Formula; Symmetry; Case; Functional; Remark; Computed min. direct gap [eV]; measured
zinc tungsten oxide (ZnWO₄); P2₁/c; (010) slab, 9.3 Å film; HSE06; -; 4.601; -
actinium oxybromide (AcOBr); P4/nmm; (100) slab, 6.4 Å film; HSE06; -; 4.329; -
ordered WS₁.₅Te₀.₅; Cm; freestanding sheet, 1 layer; HISS; -; 2.171; -
K₂SrCd₂O₄(010) slab; C2/m; 5.6 Å film; HISS; -; 3.342; -
KRhSe₂; P-3m1; -; HSE06; -; 2.116; -
CdPbAsP(010) slab; Cc; 4.3 Å film; r²SCANh; -; 1.748; -
BeCdO₂(110) slab; I-42d; 9.8 Å film; HSE03; -; 3.061; -
CsLiI2; P4/nmm; -; PBEsol; -; 3.949; -
Ta2Co2AlSb; I-42d; (110) surface, 10.2 Å film; HSEsol+SOC; doubtful: the gap is so narrow that the bands may be crossed or inverted; 0.178; -
BiIn₃Te₆; P2₁/m; freestanding sheet, 2 layers; v2-sregTM; -; 0.590; -
LaCoN3; P-1; (100) surface, 8.1 Å film; HSE06; -; 1.740; -
KBiTe2; R-3m; (11-20) surface, 9.0 Å film; PBEsol; -; 1.356; -
Tl₂CdGeSe₄; I-42m; -; LDA; -; 0.556; band gap = 1.71 eV (tetragonal)
ZnSeF(100) slab; C2; 13.6 Å film; HSE06; -; 2.337; -
Cd₄ZnS₄Se(11-20) slab; R3m; 4.1 Å film; PBEsol; -; 2.120; -
Ba₂BiI(11-20) slab; R-3m; 12.6 Å film; HISS; -; 1.237; -